First-principles data

crystal; symmetry; functional; density of states within about 0.4 eV of the Fermi level [states/eV per atom]; largest spin moment on one atom [μB]
tetragonal Cu₂BiO₄; I4₁/a; DFT (LDA); 0.477; 0.000